* Cl-covered Ge(111) with one Cl adsorbed on each first-layer Ge atom, recoil ejection of GeCl from the surface, center-of-mass impulse on GeCl along the outward normal, with its Ge atom 2.16 Å below the highest atom and 3 Ge-Ge bonds to the substrate, cell area 1.25 nm², T = 0 K: r2SCAN molecular dynamics (remark: this method missed its lab check on differences between elements' cohesive energies; the threshold for a recoil of one of its atoms alone could be quite different) threshold recoil energy 5.78 eV, ratio of the threshold recoil energy to the frozen-atom removal energy 1.22